At the DFT-PBE level, Sn2Si3C5 (space group Cm) (+2.4% uniaxial strain along [010]) shows a first-shell C bond distance (max.) of 2.202 Å and an average lateral strain of -0.434 %. According to DFT-PBEsol, VW2CN2 (space group Cm) (-1.5% biaxial strain in the (010) plane) has a first-shell C bond distance (max.) of 2.153 Å and an ε⊥ (normal to the (010) plane) of 0.852 %. At the DFT-PBE level, Ta3WC4 (space group C2/m) (-1.5% biaxial strain in the (001) plane) shows a first-shell C bond distance (max.) of 2.273 Å and an ε⊥ (normal to the (001) plane) of 0.964 %. According to DFT-r2SCAN, monoclinic C7Ge5 (space group Cm) (at 6 GPa) has a first-shell C bond distance (max.) of 2.180 Å and a (V − V0)/V0 of -5.408 %. According to DFT-PBEsol, triclinic CGe3Si6Sn2 (space group P1) has a first-shell C bond distance (max.) of 2.072 Å. At the DFT-PBE level, orthorhombic CHf2N3Ti2 (space group Pmm2) (+3% biaxial strain in the (010) plane) shows a first-shell C bond distance (max.) of 2.305 Å and an ε⊥ (normal to the (010) plane) of -1.357 %. According to DFT-r2SCAN, orthorhombic CN2Ti3 (space group Immm) (+2.4% biaxial strain in the (010) plane) has a first-shell C bond distance (max.) of 2.159 Å and an ε⊥ (normal to the (010) plane) of -0.981 %. At the DFT-PBE level, orthorhombic CN2Nb3 (space group Pmmn) (-3% biaxial strain in the (001) plane) shows a first-shell C bond distance (max.) of 2.184 Å and an ε⊥ (normal to the (001) plane) of 2.967 %. According to rev-vdW-DF2, C (space group Fmmm) (+2% uniaxial strain along [100]) has a first-shell C bond distance (max.) of 1.442 Å and an average lateral strain of -0.159 %. According to DFT-PBE, orthorhombic C4Nb3Ta (space group Cmmm) (-2% biaxial strain in the (001) plane) has a first-shell C bond distance (max.) of 2.241 Å and an ε⊥ (normal to the (001) plane) of 1.224 %. According to DFT-PBEsol, Ag2ZnC4N4S4 (space group C2/c) (+1.5% uniaxial strain along [100]) has a first-shell C bond distance (max.) of 1.178 Å and an average lateral strain of -0.710 %. At the DFT-PBEsol level, orthorhombic CNb4P3 (space group Pmmm) (at 20 GPa) shows a first-shell C bond distance (max.) of 2.383 Å and a (V − V0)/V0 of -8.286 %. At the DFT-PBEsol level, monoclinic C8TaTi6W (space group P2/m) (-1.5% uniaxial strain along [010]) shows a first-shell C bond distance (max.) of 2.189 Å and an average lateral strain of 0.330 %. At the DFT-PBE level, Sn2Si4C5Ge (space group Pm) (+0.5% uniaxial strain along [100]) shows a first-shell C bond distance (max.) of 2.229 Å and an average lateral strain of -0.087 %. According to DFT-r2SCAN, orthorhombic CN3Ta2W2 (space group Imm2) (+1.2% uniaxial strain along [100]) has a first-shell C bond distance (max.) of 2.228 Å and an average lateral strain of -0.233 %. At the DFT-PBEsol level, Ta2TiC3 (space group C2/m) (-1.5% uniaxial strain along [100]) shows a first-shell C bond distance (max.) of 2.229 Å and an average lateral strain of 0.291 %. At the rev-vdW-DF2 level, Ge3C2 (space group Imm2) (at 4 GPa) shows a first-shell C bond distance (max.) of 1.936 Å and a (V − V0)/V0 of -3.549 %. At the DFT-PBEsol level, monoclinic CPb3 (space group Pm) (-3.6% uniaxial strain along [100]) shows a first-shell C bond distance (max.) of 2.287 Å and an average lateral strain of 1.216 %. At the DFT-PBE level, monoclinic C7GeSi8 (space group Pm) (+0.75% uniaxial strain along [001]) shows a first-shell C bond distance (max.) of 2.002 Å and an average lateral strain of -0.146 %. At the DFT-PBEsol level, monoclinic C2Ni6ScTe2 (space group Pm) (-1.2% biaxial strain in the (100) plane) shows a first-shell C bond distance (max.) of 2.046 Å and an ε⊥ (normal to the (100) plane) of 0.929 %. According to DFT-r2SCAN, monoclinic C2N4Nb5Ta (space group C2/m) (+0.8% biaxial strain in the (010) plane) has a first-shell C bond distance (max.) of 2.188 Å and an ε⊥ (normal to the (010) plane) of -0.588 %. According to DFT-PBEsol, monoclinic C2N2Nb3V (space group Cm) (+2% uniaxial strain along [001]) has a first-shell C bond distance (max.) of 2.372 Å and an average lateral strain of -0.578 %. At the DFT-PBEsol level, orthorhombic C2TaZr (space group Pmm2) (-1.5% biaxial strain in the (001) plane) shows a first-shell C bond distance (max.) of 2.337 Å and an ε⊥ (normal to the (001) plane) of 0.913 %. According to DFT-PBEsol, Zr2Ta3C5 (space group C2/m) (+2.25% biaxial strain in the (001) plane) has a first-shell C bond distance (max.) of 2.350 Å and an ε⊥ (normal to the (001) plane) of -1.125 %. According to DFT-PBEsol, GeSi6C (space group Pm) (+1.6% uniaxial strain along [010]) has a first-shell C bond distance (max.) of 2.091 Å and an average lateral strain of -0.342 %. At the DFT-r2SCAN level, monoclinic CHf3N2 (space group P21/m) (+1% biaxial strain in the (001) plane) shows a first-shell C bond distance (max.) of 2.285 Å and an ε⊥ (normal to the (001) plane) of -0.613 %. At the DFT-PBEsol level, orthorhombic CGeSiSn (space group Pmn21) (-1% uniaxial strain along [001]) shows a first-shell C bond distance (max.) of 1.877 Å and an average lateral strain of 0.316 %. At the DFT-PBE level, orthorhombic CSi2Sn (space group Pmm2) (at 9 GPa) shows a first-shell C bond distance (max.) of 1.877 Å and a (V − V0)/V0 of -7.596 %. According to DFT-PBEsol, monoclinic C3GeSi6 (space group Cm) (+2% biaxial strain in the (001) plane) has a first-shell C bond distance (max.) of 2.050 Å and an ε⊥ (normal to the (001) plane) of -1.384 %. At the DFT-PBEsol level, YRe2SiC (space group Cmcm) (+0.75% uniaxial strain along [100]) shows a first-shell C bond distance (max.) of 1.930 Å and an average lateral strain of -0.231 %. At the DFT-PBE level, orthorhombic B2C3O3Zn6 (space group Pmm2) (at 3 GPa) shows a first-shell C bond distance (max.) of 2.230 Å and a (V − V0)/V0 of -3.251 %. At the DFT-r2SCAN level, orthorhombic C4Mo3W (space group Pmm2) (+1.6% biaxial strain in the (001) plane) shows a first-shell C bond distance (max.) of 2.228 Å and an ε⊥ (normal to the (001) plane) of -0.942 %.